Computed values

* gaseous TaH3, name: tantalum trihydride: ωB97X-D3(BJ) min. Ta-H distance (centre to ligand) 1.786 angstrom, largest Ta–H separation between centre and ligand 1.806 angstrom, minimum bond angle θ(H–Ta–H) 116 deg, widest angle at tantalum between two Ta–H bonds 122 deg
* gaseous TaH5, name: tantalum pentahydride: ωB97X-D3(BJ) min. Ta-H distance (centre to ligand) 1.754 angstrom, largest Ta–H separation between centre and ligand 1.793 angstrom, minimum bond angle θ(H–Ta–H) 78 deg, widest angle at tantalum between two Ta–H bonds 125 deg